crystal; space group; case; functional; remark; result
SrAu2Sn; P63/mmc; -; HSE06; -; calculated band-gap energy 0.0 eV
KNp2Se6; Immm; -; r²SCAN+rVV10; -; calculated band-gap energy 0.0 eV
Ba2Pt7Ga12; P-6; -; r²SCAN; -; calculated fundamental gap including spin–orbit effects 0.00 eV
Pb3Fe2(PO4)4; P21/c; -; r²SCAN+U; -; elastic tensor component C46 -0.5 GPa
K5U2Cl12; C2/m; -; r²SCAN+U; -; U local moment 2.32 μ_B
Mn(H2SO4)2(HSO4)2; P21/c; -; r²SCAN+U+rVV10; -; "m_e* (18° from [100]) 0.53 mₑ; electron mass parallel to the b-axis 0.55 mₑ; electron effective mass in a direction tilted 18 degrees from the perpendicular to the ab plane 0.57 mₑ"
Ni5GaB; P4/mmm; -; r²SCAN; -; atomic volume 10 Å3/atom
CsCo2S2; I4/mmm; -; r²SCAN; -; "optical absorption per unit volume of a small spherical particle in water between 400 and 700 nm 15 μm²/μm³; optical absorption per unit volume of a small spherical particle in water between 700 and 1350 nm 5.6 μm²/μm³"
Sc4AuGaC2; P-6m2; -; r²SCAN; -; N(E_F) with SOC 0.43 per eV per atom
IrPtGe6S2; P-1; -; r²SCAN; -; "Re(ε) at 633 nm 15; ε″(633 nm) 18"
SrZnGa2Sn; Imm2; -; r²SCAN; -; "Sr 4d PDOS at E_F (states/eV/Sr atom) 0.16; Zn 3d PDOS at E_F (states/eV/Zn atom) 0.005; Ga 4s PDOS at E_F (states/eV/Ga atom) 0.035; Ga 4p PDOS at E_F (states/eV/Ga atom) 0.20; Sn 5s PDOS at E_F (states/eV/Sn atom) 0.041; Sn 5p PDOS at E_F (states/eV/Sn atom) 0.16"
PbSn3S4; Pm; -; r²SCAN+rVV10; -; "density of states effective mass for electrons 0.42 mₑ; N_C (300 K) 6.8e+18 cm^-3; ΔE to next CB 0.62 eV; hole effective mass m_p* 0.23 mₑ; valence-band density-of-states effective mass 0.44 mₑ; valence-band effective DOS at 300 K 7.2e+18 cm^-3"
Mg2GaGe; P21/m; -; r²SCAN; -; bulk modulus K 58 GPa
K2Fe(SeO4)2·2H2O; P-1; -; r²SCAN+U; -; "average Bader charge of K 0.89 e; average Bader charge of Fe 1.55 e; average Bader charge of H 0.63 e; average Bader charge of Se 2.95 e; average Bader charge of O -1.18 e"
Ag4AuIn; C2/m; -; r²SCAN; metallic, and in good metals electrons carry most of the heat; "Pugh ratio (K/G) 4.11; longitudinal sound velocity 3.47 km/s; transverse sound velocity 1.49 km/s; mean sound velocity v_m 1.68 km/s; characteristic Debye temperature Θ 191 K; minimum lattice thermal conductivity 0.52 W/m-K"
CaMg5Rh6; Immm; -; r²SCAN; -; ρλ figure of merit along the worst transport axis 11.5 ×10⁻¹⁶ Ω m²
AmTiO3Cl; C2/m; -; r²SCAN; -; Am local moment 5.29 μ_B
C12H22O4Pb; P-1; -; r²SCAN shifted to the HSE06 gap with spin–orbit coupling; -; "static index of refraction (electronic only) 1.66; high-frequency relative permittivity 2.74; real part of the complex refractive index at 589 nm 1.68; double refraction at long wavelengths 0.034; birefringence at 589 nm 0.037; Abbe number 44"
SrCdCo2F8; Cmmm; -; r²SCAN+U; -; "closest Co–F contact distance 1.99 angstrom; closest Cd–F contact distance 2.22 angstrom; closest Sr–F contact distance 2.36 angstrom"
pyrochroite manganese hydroxide; -; -; r²SCAN+U+rVV10; -; net magnetic moment μ 0.0 Bohr magnetons per atom
CsSrPSe4; P21/m; -; r²SCAN+rVV10; -; "principal EFG component V_zz at the Cs site 5.98 ×10²¹ V/m²; cesium electric field gradient (EFG) asymmetry parameter 0.96; Cs NQCC (absolute value) 0.496 MHz; position of the highest-frequency peak in the cesium NQR spectrum 0.096 MHz; principal EFG component V_zz at the Sr site -3.31 ×10²¹ V/m²; strontium electric field gradient (EFG) asymmetry parameter 0.62"
Ba2Ag2CuZnF14; C2/c; -; r²SCAN; -; bulk modulus K 63 GPa
C11H11BrO2; P-1; -; r²SCAN+rVV10; -; "principal EFG component V_zz at the Br site 69.6 ×10²¹ V/m²; bromine electric field gradient (EFG) asymmetry parameter 0.00; Br NQCC (absolute value) 519 MHz; position of the highest-frequency peak in the bromine NQR spectrum 260 MHz"
PrNpO2I2; P4mm; 237Np nuclear gamma resonance (NGR) spectrum; r²SCAN+rVV10; -; Np isomer shift δ (vs. NpAl2) 24 mm/s